YAgPoO [P4/nmm] by DFT-r2SCAN -> B0 72 GPa
Ag2Hg2SiSe3S2 [P21] by DFT-r2SCAN -> B0 48 GPa
Na2BaTe2 [P-3m1] by DFT-r2SCAN -> B0 25 GPa
MgSc7In8Te16 [C2/m] by r²SCAN+rVV10 -> B0 39 GPa